{"compound": "Nb2SiO7", "space_group": "P21", "method": "r²SCAN+rVV10", "crystal density [g/cm³]": 4.09, "energy relative to the most stable decomposition products [meV per atom]": 30, "cohesion energy [eV/atom]": 6.77}
{"compound": "Cs2TlNiCl6", "space_group": "P4/mmm, no. 123", "method": "r²SCAN+rVV10", "crystal density [g/cm³]": 4.45, "energy relative to the most stable decomposition products [meV per atom]": 54, "cohesion energy [eV/atom]": 3.28}
{"compound": "Li2Ti2VN5", "space_group": "Cm, no. 8", "method": "r²SCAN", "crystal density [g/cm³]": 4.17, "energy relative to the most stable decomposition products [meV per atom]": 41}
{"compound": "Ti2TaVN6", "space_group": "P2221, no. 17", "method": "r²SCAN", "crystal density [g/cm³]": 5.58, "energy relative to the most stable decomposition products [meV per atom]": 82, "cohesion energy [eV/atom]": 6.40, "DOS(EF) [per eV per atom]": 0.37}